First-principles data

With PET-MAD-S 1.6 (machine-learned potential), we obtain for Al₃PAs₂ in Imm2 a G_VRH of 42.32 GPa, a polycrystalline Young's modulus (Hill) of 106.0 GPa, a polycrystalline Poisson's ratio ν (Hill average) of 0.252, a Vickers hardness H_V from an empirical formula of 6.390 GPa, a v_L (polycrystal) of 6.239 km/s and a polycrystalline transverse sound velocity of 3.593 km/s.

Calculations on hexagonal WO₃ in P6/mmm with PBE yield a G_VRH of 112.5 GPa, a polycrystalline Young's modulus (Hill) of 278.5 GPa, an energy difference ΔE with respect to the P4̄21m phase of 29.95 meV atom⁻¹, a polycrystalline Poisson's ratio ν (Hill average) of 0.237 and a v_L (polycrystal) of 7.229 km/s.

Calculations on cubic Cu2Se in Fm-3m with PW91 yield a G_VRH of 8.12 GPa, a polycrystalline Young's modulus (Hill) of 23.68 GPa, an elastic stiffness constant C11 of 97.63 GPa, an elastic stiffness constant C12 of 92.20 GPa, an elastic stiffness constant C44 of 16.22 GPa and a polycrystalline Poisson's ratio ν (Hill average) of 0.458.

With MACE-MPA-0 (machine-learned potential), we obtain for CoPd3Ge2Si2 in Pm a G_VRH of 54.88 GPa, a polycrystalline Young's modulus (Hill) of 145.3 GPa, a polycrystalline Poisson's ratio ν (Hill average) of 0.324, a v_L (polycrystal) of 5.078 km/s, a polycrystalline transverse sound velocity of 2.589 km/s and a Debye temperature Θ_D from the average sound velocity of 352.6 K.

With PBE+D3, we obtain for ordered Cs₀.₅Rb₀.₅F in P4/mmm a G_VRH of 11.67 GPa, a polycrystalline Young's modulus (Hill) of 30.16 GPa, an elastic stiffness constant C11 of 36.99 GPa, an elastic stiffness constant C12 of 19.23 GPa and an elastic stiffness constant C13 of 13.48 GPa.

When Mo3Si (Pm-3n) is measured, the Young's modulus is 304.11 GPa, the C11 is 505 GPa (single crystal, nanoindentation) and the C44 is 130 GPa (single crystal, nanoindentation). With PBE, we obtain for A15 Mo₃Si a G_VRH of 129.8 GPa, a polycrystalline Young's modulus (Hill) of 331.9 GPa, an elastic stiffness constant C11 of 465.4 GPa, an elastic stiffness constant C12 of 140.9 GPa, an elastic stiffness constant C44 of 111.8 GPa and a polycrystalline Poisson's ratio ν (Hill average) of 0.278.

With PET-OMAD-S+D3(BJ) (machine-learned potential), we obtain for Bi₆Te₅Se in P3m1 a G_VRH of 18.43 GPa, a polycrystalline Young's modulus (Hill) of 48.57 GPa, an elastic stiffness constant C11 of 66.72 GPa, an elastic stiffness constant C12 of 24.33 GPa, an elastic stiffness constant C13 of 39.66 GPa and an elastic stiffness constant C33 of 59.09 GPa.

With PET-MAD-S 1.6 (machine-learned potential), we obtain for HfTa2C3 in Cmcm a G_VRH of 148.9 GPa, a polycrystalline Young's modulus (Hill) of 371.4 GPa, a largest normal-mode wavenumber at the simulation cell's Brillouin-zone center of 605.1 cm-1 and an E − E(I4/mmm ordering) of -1.304 meV atom⁻¹.